Calculated properties

At the SevenNet-0 (machine-learned potential) level, CaGa2SiPN3 in Cm (remark: doubtful: the cell and its end members may not have kept one structure) shows an E_mix (ref. CaGa2SiN4 and CaGa2SiP4, both I-42m) of 126.6 meV atom⁻¹.